tetragonal Al1 Cr1 Nb1 O6 [P42nm, #102] / r2SCAN+U / opposite-spin valence band edge below the VBM 0.18 eV / spin splitting between the conduction band edges 1.68 eV
orthorhombic Cr1 S3 Sb1 [Pnma, #62] / r2SCAN+rVV10 / opposite-spin valence band edge below the VBM 0.42 eV / spin splitting between the conduction band edges 0.05 eV